Simulation summary

Q: What does PBE0-D3(BJ)/SMD//B3LYP-D4 give for the aqueous cleavage of the In-N bond of [In(OH)3-NH2]⁻ (a cluster model of InN in an alkali) by acid hydrolysis with H3O⁺ (3 more waters included explicitly, 1 mol dm⁻³ etchant, proceeds by hydrolysis) (remark: this method missed its lab check; the change with temperature is unreliable; the metal has fewer neighbors than in many solids, so may react far more easily than its film; the metal may hold too few waters; ωB97M-V's barriers on metals are below measured ones)?
A: The log10 of the Eyring rate per bond in s⁻¹ (80 °C, 1 mol/L of etchant) is 6.8 and the log10 of the Eyring rate per bond in s⁻¹ (160 °C, 1 mol/L of etchant) is 8.0.

Q: What does PBEsol on rescaled r²SCAN geometries give for a free-standing 1.17 nm thick (11-20) film of WC [P-6m2] (8 atomic layers) (remark: functionals differ widely on its moments)?
A: The largest atomic magnetic moment is 0.00 μB.

Task: estimate the r2SCAN meta-GGA result for the phosphorus–oxygen complex (P_Si–O_i) in alpha-quartz SiO2 (charge state -1).
Answer: Bader charge of O (one atom 2.9 Å from the defect's centre) -1.60 e, Bader charge of O (one atom 3.0 Å from the defect's centre) -1.61 e, Bader charge of O (one atom 3.2 Å from the defect's centre) -1.61 e, Bader charge of O (one atom 3.3 Å from the defect's centre) -1.62 e, Bader charge of Si (one atom 3.5 Å from the defect's centre) 3.23 e and Bader charge of Si (mean over 2 atoms 3.6 Å from the defect's centre) 3.23 e

Q: What does r²SCAN with HSE06 band edges give for gallium-site gold (Au_Ga) in cubic GaAs (remark: such peaks were too low in GaN)?
A: The emission peak if radiative (hole capture at charge -2) is 0.79 eV.